Computed values

formula; symmetry; case; theory; result
C-type yttria; -; Ge substituting for Y complexed with a H interstitial defect, charge 0, C1 symmetry, atom: the defect's H, with 1 O and 2 Y as neighbours; r²SCAN; "on-site force constant (stiffest axis, with all other atoms held) 30.3 eV/Å²; on-site force constant (middle axis, with all other atoms held) 2.87 eV/Å²; on-site force constant (softest axis, with all other atoms held) 1.93 eV/Å²; harmonic zero-point energy with H less that with D 79 meV"
zinc-blende GaAs; F-43m; Be on Ga's site next to Si on Ga's site, charge 0, Cs symmetry, atom: the defect's Be, with 4 As as neighbours; r²SCAN; "on-site force constant (stiffest axis, with all other atoms held) 7.25 eV/Å²; on-site force constant (middle axis, with all other atoms held) 6.85 eV/Å²; on-site force constant (softest axis, with all other atoms held) 5.87 eV/Å²"
HfO2; Pca21; C on O's site next to a vacancy of O, charge -2, at a 4-fold site of O, C1 symmetry, atom: the defect's C, with 4 Hf as neighbours; r²SCAN; "on-site force constant (stiffest axis, with all other atoms held) 27.1 eV/Å²; on-site force constant (middle axis, with all other atoms held) 22.2 eV/Å²; on-site force constant (softest axis, with all other atoms held) 18.1 eV/Å²"
baddeleyite (zirconium dioxide); -; Si substituting for Zr complexed with interstitial O, charge +1, at a 3-fold site of O, C1 symmetry, atom: the defect's Si, with 6 O as neighbours; r²SCAN; "on-site force constant (stiffest axis, with all other atoms held) 33.2 eV/Å²; on-site force constant (middle axis, with all other atoms held) 20.7 eV/Å²; on-site force constant (softest axis, with all other atoms held) 18.4 eV/Å²"
ordered Hf₀.₅Zr₀.₅O₂; Pc; Si substituting for Hf complexed with a vacancy on the O sublattice, polar orthorhombic phase, Hf and Zr in alternate (001) planes, charge -1, at a 3-fold site of O, C1 symmetry, atom: the defect's Si, with 2 O as neighbours; r²SCAN; "on-site force constant (stiffest axis, with all other atoms held) 20.7 eV/Å²; on-site force constant (middle axis, with all other atoms held) 18.6 eV/Å²; on-site force constant (softest axis, with all other atoms held) 4.17 eV/Å²"
4H-silicon carbide; -; Be substituting for Si complexed with P substituting for Si, 4H polytype, charge -1, Cs symmetry, atom: the defect's P, with 4 C as neighbours; r²SCAN; "on-site force constant (stiffest axis, with all other atoms held) 33.6 eV/Å²; on-site force constant (middle axis, with all other atoms held) 29.9 eV/Å²; on-site force constant (softest axis, with all other atoms held) 27.1 eV/Å²"
wurtzite AlN; P63mc; Ge on Al's site next to interstitial N, charge -2, Cs symmetry, atom: the defect's N, with 1 Ge, 4 Al and 3 N as neighbours; r²SCAN; "on-site force constant (stiffest axis, with all other atoms held) 37.5 eV/Å²; on-site force constant (middle axis, with all other atoms held) 18.4 eV/Å²; on-site force constant (softest axis, with all other atoms held) 13.4 eV/Å²"
wurtzite gallium nitride; P6₃mc; Cd substituting for Ga complexed with a F interstitial defect, charge -1, C1 but nearly Cs symmetry, atom: the defect's F, with 3 Ga, 4 N and 1 Cd as neighbours; r²SCAN; "on-site force constant (stiffest axis, with all other atoms held) 15.7 eV/Å²; on-site force constant (middle axis, with all other atoms held) 13.1 eV/Å²; on-site force constant (softest axis, with all other atoms held) 7.66 eV/Å²"